Calculated properties

[HSE06 hybrid DFT] Al1 Cu1 In1 Li1 S3 Te1 [#1]: mass per unit volume = 3.991 g/cc, mean nearest-neighbor separation = 2.370 Å, a = 5.635 Å, b-axis lattice constant = 5.727 Å, length of lattice vector c = 6.833 Å, average bond length from Te to its 4 closest atoms = 2.651 Å
[r2SCAN meta-GGA] Ba2Sc2Ag2S4TeSe [Amm2]: mass per unit volume = 5.000 g/cc, mean nearest-neighbor separation = 2.674 Å, a = 10.51 Å, b-axis lattice constant = 4.067 Å, length of lattice vector c = 14.22 Å, average bond length from Se to its 4 closest atoms = 2.705 Å
[HSE06 hybrid DFT] F1 Li2 Rb1 Te1 [#123]: mass per unit volume = 3.468 g/cc, mean nearest-neighbor separation = 2.631 Å, a = 4.803 Å, length of lattice vector c = 5.105 Å, average distance from the Li site to its 2 nearest neighbors = 2.402 Å
[r2SCAN meta-GGA] Ag1 Au2 C6 Li1 Na2 [#5]: mass per unit volume = 4.462 g/cc, mean nearest-neighbor separation = 1.737 Å, a = 11.27 Å, b-axis lattice constant = 7.189 Å, length of lattice vector c = 6.631 Å, angle between the a and c axes of the conventional cell = 119.7 deg
[r2SCAN meta-GGA] Ga2AlAs3 [C2221]: mass per unit volume = 4.748 g/cc, mean nearest-neighbor separation = 2.455 Å, a = 5.670 Å, b-axis lattice constant = 17.02 Å, length of lattice vector c = 5.672 Å, average distance from the As site to its 4 nearest neighbors = 2.456 Å
[HSE06 hybrid DFT] barium mercury phosphide (Ba₂HgP₂) [#139]: mass per unit volume = 5.010 g/cc, mean nearest-neighbor separation = 2.687 Å, a = 4.691 Å, length of lattice vector c = 16.18 Å, average distance from the Ba site to its 5 nearest neighbors = 3.285 Å
[r2SCAN meta-GGA] intermetallic Ru₄AlSn₃ [#229]: mass per unit volume = 10.43 g/cc, mean nearest-neighbor separation = 2.730 Å, a = 6.305 Å, average bond length from Al to its 8 closest atoms = 2.730 Å, average bond length from Sn to its 8 closest atoms = 2.730 Å
[rVV10] As4 O3 S1 [#1]: mass per unit volume = 4.102 g/cc, mean nearest-neighbor separation = 1.939 Å, a = 5.203 Å, b-axis lattice constant = 5.204 Å, length of lattice vector c = 6.204 Å, average bond length from S to its 2 closest atoms = 2.320 Å
[r2SCAN meta-GGA] lutetium platinum boride (LuPt₃B) [#99]: mass per unit volume = 16.53 g/cc, mean nearest-neighbor separation = 2.262 Å, a = 3.922 Å, length of lattice vector c = 5.034 Å, average distance from the Lu site to its 16 nearest neighbors = 3.084 Å
[r2SCAN meta-GGA] zirconium ruthenium zinc germanide (ZrRu₄Zn₂Ge) [#123]: mass per unit volume = 10.12 g/cc, mean nearest-neighbor separation = 2.617 Å, a = 4.308 Å, length of lattice vector c = 6.181 Å, average distance from the Zr site to its 14 nearest neighbors = 2.869 Å
[r2SCAN meta-GGA] palladium nickel silicide (PdNiSi₂) [#8]: mass per unit volume = 7.097 g/cc, mean nearest-neighbor separation = 2.371 Å, a = 8.027 Å, b-axis lattice constant = 3.265 Å, length of lattice vector c = 4.094 Å, angle between the a and c axes of the conventional cell = 105.2 deg
[r2SCAN meta-GGA] As1 Ca2 Cu2 Sb1 [#187]: mass per unit volume = 5.164 g/cc, mean nearest-neighbor separation = 2.708 Å, a = 4.305 Å, length of lattice vector c = 8.093 Å, average distance from the Sb site to its 3 nearest neighbors = 2.485 Å
[r2SCAN meta-GGA] intermetallic Cr₂Ru₅Ir [#139] (remark: not the ground state; doubtful: the cells may be in different spin or electronic states, so their differences needn't come from the stated change): mass per unit volume = 12.64 g/cc, mean nearest-neighbor separation = 2.648 Å, a = 5.297 Å, length of lattice vector c = 7.509 Å, average bond length from Ir to its 12 closest atoms = 2.650 Å, average bond length from Ru to its 12 closest atoms = 2.650 Å
[r2SCAN meta-GGA] TiVCo2As2 [P-4m2]: mass per unit volume = 7.161 g/cc, mean nearest-neighbor separation = 2.397 Å, a = 3.915 Å, length of lattice vector c = 5.546 Å, average distance from the As site to its 4 nearest neighbors = 2.399 Å
[r2SCAN meta-GGA] intermetallic WNi₂ [#71]: mass per unit volume = 13.77 g/cc, mean nearest-neighbor separation = 2.531 Å, a = 2.632 Å, b-axis lattice constant = 3.609 Å, length of lattice vector c = 7.650 Å, average distance from the W site to its 12 nearest neighbors = 2.581 Å
[r2SCAN meta-GGA] SrSb2HfO6 [R3]: mass per unit volume = 5.529 g/cc, mean nearest-neighbor separation = 2.033 Å, a = 6.136 Å, length of lattice vector c = 16.74 Å, average distance from the Sb site to its 6 nearest neighbors = 2.615 Å